Computed values

| compound | symmetry | case | method | remark | result |
|---|---|---|---|---|---|
| CdSb2Zn | Pca2_1, No. 29 | - | DFT (r2SCAN) | - | mass density 6.49 g/cm³; decomposition energy (negative if stable) 18 meV atom⁻¹; cohesive energy 1.98 eV/atom |
| BeCo2O4 | Imma, No. 74 | - | DD-r2SCANH | - | theoretical energy band gap 2.01 eV |
| AgBeCuSnTe4 | I-4, No. 82 | temperature: 300 | r2SCAN+rVV10 | - | lattice thermal conductivity along the c axis at 300 K (BTE, r2SCAN) 3.66 W/m-K |
| FeNi2S3 | C222_1, No. 20 | - | DFT (r2SCAN) | - | largest site-resolved magnetic moment 3.20 μ_B; μ_0M 0.00 T; ferromagnetic stabilization energy relative to the lowest competing magnetic order -75.5 meV per magnetic atom |
| VS | P63/mmc | - | DFT (r2SCAN) | - | theoretical smallest direct band-gap energy E_g,dir 1.21 eV |
| In2S2Se | P-3m1, No. 164 | - | HSE06 with spin-orbit coupling where it matters, over all directions | - | electron band mass 0.26 mₑ |
| AlHf3N | Cmcm, No. 63 | - | the Boltzmann equation for a metal (on r2SCAN's electron-phonon coupling, with PBEsol's spin-orbit correction) | - | electron λ_mfp (300 K, r2SCAN, any SOC correction applied) 5.1 nm; resistivity due to electron-phonon scattering at 300 K 31.60 μΩ-cm; r2SCAN resistivity of a square wire of width 8 nm at 300 K, including any spin-orbit correction 20.0 μΩ-cm; r2SCAN Drude scattering time τ of electrons at 300 K, including any SOC correction 10.6 fs; r2SCAN electrical resistivity anisotropy ratio (max/min, including any SOC correction) 8.94; ρ_ph(300 K) along the best-conducting direction (r2SCAN, SOC-corrected where applicable) 15.20 μΩ-cm |
| GaO2Tl | Ima2, No. 46 | - | r2SCAN+rVV10 | - | formation energy from the elements -1.60 eV/atom |
| GeP2TeZn2 | I-4m2, No. 119 | (001) surface | r2SCAN+rVV10 | - | surface formation energy 0.88 J/m^2 |
| Ba2GaH2LiP2 | P-4m2, No. 115 | (101) surface | DFT (r2SCAN) | may be polar | surface formation energy 0.68 J/m^2 |
| Ge7Mn6O30Ti5 | P-1, No. 2 | - | HSE06, on the structure from r2SCAN+U | - | optical permittivity ε_opt 4.04 |
| F6Li2O16SiW4Zn4 | C2/m, No. 12 | - | r2SCANh | without LO-TO splitting | highest Γ-point phonon frequency 941 cm^-1 |